Computed values

formula, space group, method, result
BaLaPd2, P2_1/m, r2SCAN meta-GGA, rigidity modulus 15.3 GPa; E-modulus 41.2 GPa; lateral contraction ratio ν 0.35; ρ_calc 7.20 g/cm³; bulk modulus under hydrostatic loading 45.1 GPa; universal elastic anisotropy (A_U) 0.96
C8H6ClN3O, P-1, r²SCAN+rVV10, E above hull 282 meV atom⁻¹; energy of cohesion 5.08 eV atom⁻¹; ρ_calc 1.68 g/cm³